PBE run on AuInSe₂, neutral antisite Au on the Se sublattice (AuSe) (4-fold site) in a sheet, 36-atom cell (remark: doubtful) finished: WF = 4.65 eV
LDA run on monoclinic Ti₂GeSi₃ in C2, (100) surface, 6.3 Å film (remark: doubtful: it includes the strain energy of another functional's geometry) finished: surface energy γ = 2.06 J/m²
MS2 run on monoclinic NiCu₆ in C2/m, (100) surface, 12.6 Å film (remark: doubtful: it includes the strain energy of another functional's geometry) finished: surface energy γ = 1.94 J/m²
PBEsol run on tetragonal IrCoCdSi in P4mm, (110) surface, 6.0 Å film finished: density of states within about 0.2 eV of the Fermi energy = 0.890 states/eV per atom, spin polarization near the Fermi level = -29.55 %, largest local magnetic moment (spin contribution) = 0.685 μB
PBE run on monoclinic Ge₁₃Si₃ in Cm finished: lattice parameter a = 26.44 Å, unit-cell parameter b = 4.041 Å, length of lattice vector c = 6.982 Å
r2SCAN run on rhombohedral Na₄HgP₂ in R3̄m, neutral Na vacancy (VNa) (10-fold site), 28-atom cell finished: largest local magnetic moment (spin contribution) = 0.068 μB
SCAN run on rutile HfO₂ in P4₂/mnm, (100) surface, 12.1 Å film finished: EA = 3.79 eV; vs measured: HfO2 (phase not stated): electron affinity = 2.7 eV
PBE+SOC run on Zr₂TiSnS₅Se₃, two-dimensional structure (remark: doubtful: it includes the strain energy of another functional's geometry) finished: E_form = -1.13 eV/atom
PBEsol run on orthorhombic Al₃InP₂AsSb in Pmm2 finished: mean interatomic distance between aluminum and its 4 nearest neighbouring atoms = 2.482 Å
PBE+D3 run on Na6BiSbO8 in P2 (remark: doubtful: it includes the strain energy of another functional's geometry) finished: ΔE_mix vs. P2/c Na₃BiO₄ and P2/c Na₃SbO₄ = 0.594 meV per atom
r2SCAN+SOC run on cubic InBTeF₄ in F4̄3m (remark: doubtful: it includes the strain energy of another functional's geometry) finished: E_form = -2.12 eV/atom
PBE run on orthorhombic Cs₂PbO₃ in Cmcm, N at the O position (NO) (3-fold site), 16.7% N finished: total spin moment per cell = 1 μB, largest local magnetic moment (spin contribution) = 0.308 μB